Computed values

monoclinic ThCoCl6 (C2/c, no. 15) | r2SCAN+U+rVV10 | formation energy: -1.95 eV/atom
tetragonal In5As4P (I-4, no. 82) | r2SCAN+rVV10 | volume: 27.6 Å³/atom
orthorhombic PtFeSi2 (Pmc2_1, no. 26) | PBEsol | density: 9.85 g/cm³ | states at Fermi level: 0.24 per eV per atom
orthorhombic iron sesquioxide (I2_12_12_1, no. 24) | HSE06 | density: 4.87 g/cm³ | energy above competing phases: 27 meV/atom; vs measured: Fe2O3 (hematite, R-3c): density 5.1 g/cm³ (natural mineral)
rhombohedral MoFeO3 (R-3, no. 148) | r2SCAN+U | volume: 11.8 Å³/atom
tetragonal PrCs3N2 (P-42_1m, no. 113) | r2SCAN | volume: 59.9 Å³/atom
MnHfO3 (P63cm) | r2SCAN+U | bulk modulus: 178 GPa
spinel cadmium selenochromite (Fd-3m, no. 227) | r2SCAN+rVV10 | shear modulus: 27 GPa | Young's modulus: 73 GPa
orthorhombic Hf3P4 (Amm2, no. 38) | r2SCAN+rVV10 | volume: 17.5 Å³/atom
triclinic Al2FeZnTe6 (P1, no. 1) | r2SCAN+rVV10 (remark: the magnetic order is undecided) | largest atomic moment: 3.36 μB | magnetisation: 0.04 T | size of the spin polarisation at Fermi level: 15 % | lead of parallel spins over the best other order: -9 meV per magnetic atom
tetragonal AlCdRuTcSc4 (P4/mmm, no. 123) | r2SCAN | net magnetic moment: 0.00 μB/atom
orthorhombic phosphorus(V) oxide (Pmn2_1, no. 31) | HSE06 | calculated least direct gap: 7.31 eV
Tl3GaSb4 (Cm) | r2SCAN+rVV10 | net magnetic moment: 0.00 μB/atom
clinopyroxene ZnSiO3 (C2/c) | r2SCAN | bulk modulus: 87 GPa; vs measured: bulk modulus 75 GPa (clinopyroxene HT-C2/c)
orthorhombic IrCaO4 (Pbcn, no. 60) | HSE06 | calculated band gap: 2.02 eV
trigonal Hf2GeO6 (P-31c, no. 163) | r2SCAN | net magnetic moment: 0.00 μB/atom
V3(PO4)2 (C2/m) | r2SCAN+U | calculated band gap: 2.72 eV
monoclinic Pd3Te2 (P2_1/m, no. 11) | r2SCAN | bulk modulus: 55 GPa
monoclinic GaNi3Mn2 (C2/m, no. 12) | r2SCAN | largest atomic moment: 3.68 μB | magnetisation: 1.52 T | size of the spin polarisation at Fermi level: 18 % | lead of parallel spins over the best other order: 38 meV per magnetic atom
monoclinic MgY2Se4 (C2/m, no. 12), (10-3) facet | r2SCAN+rVV10 | surface energy: 0.52 J/m2
orthorhombic Be2PN3 (Cmc2_1, no. 36) | diffusion Monte Carlo on cohesion (with LDA's fixed nodes, against r2SCAN) | correction by diffusion Monte Carlo to the cohesive energy: -0.09 eV per atom
Ti5MoC2N4 (R3m) | r2SCAN | formation energy: -1.48 eV/atom
La6VN (I4mm) | r2SCAN | volume: 31.8 Å³/atom
monoclinic VZrSbO7 (P2_1/c, no. 14) | r2SCAN+rVV10 | density: 4.25 g/cm³ | energy above competing phases: 60 meV/atom | cohesive energy: 5.85 eV/atom
orthorhombic P3O7 (Pnma, no. 62) | HSE06 | calculated band gap: 7.14 eV
hexagonal Mn4TaTi (P6_3mc, no. 186) | r2SCAN | shear modulus: 96 GPa | Young's modulus: 211 GPa
monoclinic Ta2MnMgSe6 (P2_1/m, no. 11) | r2SCAN+rVV10 | volume: 21.4 Å³/atom
monoclinic aluminium metaborate (C2/c, no. 15) | r2SCAN | density: 3.54 g/cm³ | energy above competing phases: 99 meV/atom | cohesive energy: 6.58 eV/atom
monoclinic GaTe2O4F3 (C2/c, no. 15) | G0W0 with spin-orbit coupling | calculated band gap: 6.28 eV
triclinic Pd3Cu2Te4 (P1, no. 1) | r2SCAN+rVV10 | net magnetic moment: 0.00 μB/atom
CrIrSi2 (Pmn21) | r2SCAN | volume: 13.8 Å³/atom
cubic LiIn4GeBi3 (P-43m, no. 215) | r2SCAN+rVV10 | volume: 31.9 Å³/atom